r²SCAN+SOC gives the (110) surface of Hf2ZnSi in P21/m (8.9 Å film) (remark: doubtful: it includes the strain energy of another functional's geometry) a surface energy of 2.50 J/m2.

PET-OMat-S (machine-learned potential) predicts that the (110) surface plane of Ti2Ga3 in P4/m, No. 83 (17.6 Å thick film) has a surface energy of 1.84 J/m2.

PET-OMat-S (machine-learned potential) gives the (100) surface plane of TaMo2B2 in P4/mbm, No. 127 (6.1 Å thick film) a surface energy of 2.77 J/m2.

vdW-DF2 gives the (10-11) surface plane of Cu3Ge in P6_3/mmc, No. 194 (12.2 Å thick film) (remark: doubtful: it includes the strain energy of another functional's geometry) a surface energy of 0.53 J/m2.

SG4 gives the (001) surface of SrBiAs in Cmcm (8.7 Å film) (remark: doubtful: it includes the strain energy of another functional's geometry) a surface energy of 0.41 J/m2.

r²SCAN+rVV10 predicts that the (100) surface plane of Tl2MnSiSe4 in I-42m, No. 121 (7.9 Å thick film) (remark: not the ground state; doubtful: it includes the strain energy of another functional's geometry) has a surface energy of 0.32 J/m2.

PET-OMat-S (machine-learned potential) gives the (100) surface plane of CrFe3Ir4 in I4/mmm, No. 139 (9.3 Å thick film) a surface energy of 2.75 J/m2.

r²SCAN+SOC gives the (110) surface plane of MoRhPt in I4mm, No. 107 (3.9 Å thick film) a surface energy of 2.63 J/m2.

PBEsol gives the (11-20) surface of CsHSe in R3m (16.8 Å film) a surface energy of 0.15 J/m2.

PET-OMAD-S (machine-learned potential) predicts that the (001) surface plane of TiWSi in Pnma, No. 62 (8.0 Å thick film) has a surface energy of 2.66 J/m2.

PBEsol predicts that the (11-20) surface plane of CsBrF6 in R-3m, No. 166 (5.8 Å thick film) has a surface energy of 0.07 J/m2.

PBEsol predicts that the (001) surface plane of In3Te in Pnma, No. 62 (16.1 Å thick film) has a surface energy of 0.31 J/m2.